{"formula": "epsilon1-Cu3Ge", "sg": "Pmmn", "case": "(001) surface", "xc": "the study of adsorption in HSE06+D4 (starting from r2SCAN's structures)", "H* adsorption energy ΔE_ads (hybrid DFT, HSE06+D4) [eV]": -0.28, "S* adsorption energy ΔE_ads (hybrid DFT, HSE06+D4) [eV]": -0.95, "ΔE_H* − ΔE_S* at the HSE06-D4 level [eV]": 0.67}
{"formula": "NaSr3GeSe3", "sg": "I-43m", "xc": "r2SCANh", "computed bandgap [eV]": 2.1}